Simulation summary

| Formula | Symmetry | System | Functional | Remark | Result | lab value |
|---|---|---|---|---|---|---|
| Sc$_{6}$B$_{2}$InSn | Fm-3m, no. 225 | - | WC | - | density of states within about 0.4 eV of the Fermi energy 0.700 states/eV per atom | - |
| ordered Hf$_{2.5}$Zr$_{0.5}$As$_{4}$ | I-4, no. 82 | - | HSE06 hybrid DFT | - | density of states within about 0.4 eV of the Fermi energy 0.117 states/eV per atom; ΔE$_{mix}$ vs. I-43d Hf$_{3}$As$_{4}$ and I-43d Zr$_{3}$As$_{4}$ -0.087 meV atom⁻¹ | - |
| magnetite (Fe3O4) | Fd-3m | +1.5% uniaxial strain along [001] | DFT (PBEsol) | - | density of states within about 0.4 eV of the Fermi energy 0.863 states/eV per atom; spin polarization near E$_{F}$ -93.76 %; largest on-site spin moment 3.156 μB | unstrained Fe3O4 (Fd-3m): ordered moment 3.82 μB (for Fe, A site, polarized neutron diffraction) |
| GdLuCo$_{2}$Si$_{2}$ | Imma, no. 74 | - | r2SCAN meta-GGA | - | density of states within about 0.4 eV of the Fermi energy 0.581 states/eV per atom; spin polarization near E$_{F}$ 9.84 %; polycrystalline shear modulus in the Voigt-Reuss-Hill approximation 72.14 GPa; Hill-averaged Young's modulus 175.0 GPa; Γ-point frequency of the computational cell's topmost phonon branch 380.1 cm-1; largest on-site spin moment 7.249 μB | - |
| Au2Ag8InSb | C2/m | at 2.5 GPa | HSE06 hybrid DFT | doubtful | density of states within about 0.4 eV of the Fermi energy 0.208 states/eV per atom | - |
| TiNb$_{3}$S$_{5}$Se$_{3}$ | P3m1, no. 156 | - | HSE06 hybrid DFT | - | density of states within about 0.4 eV of the Fermi energy 0.418 states/eV per atom | - |
| Sn$_{7}$Ge$_{4}$Si | P3m1, no. 156 | - | OFR2 | - | density of states within about 0.4 eV of the Fermi energy 0.109 states/eV per atom | - |
| Al$_{3}$NiPt$_{4}$ | I4/mmm, no. 139 | - | HSE06 hybrid DFT | - | density of states within about 0.4 eV of the Fermi energy 0.302 states/eV per atom; polycrystalline shear modulus in the Voigt-Reuss-Hill approximation 84.99 GPa; Hill-averaged Young's modulus 225.7 GPa; Γ-point frequency of the computational cell's topmost phonon branch 348.8 cm-1; ν (Hill average) 0.328; longitudinal sound speed in the polycrystalline material 4.901 km/s | - |
| AuTi3N2 | P6_3/mmc | - | HISS+SOC | - | density of states within about 0.4 eV of the Fermi energy 0.399 states/eV per atom | - |
| Ba2FeAg | R3m | - | r2SCAN meta-GGA | - | density of states within about 0.4 eV of the Fermi energy 0.890 states/eV per atom; largest on-site spin moment 3.193 μB | - |
| ordered Zr$_{0.75}$Ti$_{0.25}$Se$_{0.5}$Te$_{1.5}$ | P2/m, no. 10 | -1% biaxial strain in the (001) plane | mBEEF | - | density of states within about 0.4 eV of the Fermi energy 0.293 states/eV per atom | - |
| CoNiGaHg | Pmmm, no. 47 | - | HSE06 hybrid DFT | - | density of states within about 0.4 eV of the Fermi energy 0.370 states/eV per atom; Γ-point frequency of the computational cell's topmost phonon branch 256.4 cm-1 | - |
| Sn$_{5}$Ge$_{4}$Si$_{3}$ | Cm, no. 8 | - | r²SCAN+SOC | - | density of states within about 0.4 eV of the Fermi energy 0.124 states/eV per atom | - |
| TaMo2 | P4/mmm | - | r2SCAN meta-GGA | - | density of states within about 0.4 eV of the Fermi energy 0.522 states/eV per atom | - |
| Au$_{3}$C | R-3m, no. 166 | - | HSE06 hybrid DFT | - | density of states within about 0.4 eV of the Fermi energy 0.354 states/eV per atom; Γ-point frequency of the computational cell's topmost phonon branch 572.1 cm-1 | - |
| CoNi2Cu3Sn6 | R-3 | - | DFT (PBEsol) | - | density of states within about 0.4 eV of the Fermi energy 0.504 states/eV per atom; polycrystalline shear modulus in the Voigt-Reuss-Hill approximation 46.08 GPa; Hill-averaged Young's modulus 121.7 GPa; Γ-point frequency of the computational cell's topmost phonon branch 252.3 cm-1; ΔE$_{mix}$ vs. P-3m1 NiCuSn$_{2}$ and P-3m1 CoCuSn$_{2}$ 0.881 meV atom⁻¹; ν (Hill average) 0.320 | - |
| Ga2Al3O8 | C2/m | +2% biaxial strain in the (010) plane | DFT-LDA | - | density of states within about 0.4 eV of the Fermi energy 0.414 states/eV per atom | - |
| Ta2W2Cu | I4/mmm | - | SOGGA11 | - | density of states within about 0.4 eV of the Fermi energy 0.723 states/eV per atom | - |
| Fe2SnSi3 | I4mm | - | LAK | - | density of states within about 0.4 eV of the Fermi energy 0.410 states/eV per atom; spin polarization near E$_{F}$ -24.88 %; largest on-site spin moment 1.385 μB | - |
| IrSi2 | Cmce | - | HSE06 hybrid DFT | - | density of states within about 0.4 eV of the Fermi energy 0.173 states/eV per atom | - |
| W2Ti2S7Se | P3m1 | +3% biaxial strain in the (0001) plane | r²SCAN+SOC | - | density of states within about 0.4 eV of the Fermi energy 0.307 states/eV per atom | - |
| HfNb$_{2}$Au$_{9}$ | P-3m1, no. 164 | on the lattice of Nb2VAu9 | r2SCAN meta-GGA | doubtful: two programs disagree under PBEsol | density of states within about 0.4 eV of the Fermi energy 1.305 states/eV per atom | - |
| Zr$_{2}$NbVW$_{2}$ | C2/m, no. 12 | - | optB86b-vdW | - | density of states within about 0.4 eV of the Fermi energy 1.162 states/eV per atom | - |
| Pt$_{3}$RhCu$_{2}$Al$_{6}$ | I4mm, no. 107 | - | optB88-vdW | - | density of states within about 0.4 eV of the Fermi energy 0.349 states/eV per atom | - |